crystal, system, functional, remark, log10 of the uptake rate on TiN(100) over that on Si3N4 at 250 °C, log10 of the uptake rate on TiN(100) over that on Si3N4 at 400 °C, log10 of the uptake rate on TiN(100) over that on Si3N4 at 550 °C
"clean TiN(100) versus NH2/NH-terminated amorphous Si3N4 (4.3 and 4.3 nm⁻², respectively)", "initial uptake of TiI4 with no inhibitor, precursor pressure of 10 Pa", transition-state theory on r²SCAN+rVV10 (no better than guessing on published processes), "this method missed its lab check on sticking probabilities; first steps on ideal surfaces, not a film's selectivity; one patch of a glass that a learned potential made; the slab has a lower form; this approach missed its lab check on selectivity; uptake on TiN(100) may be too high", 0.2, 1.2, 2.1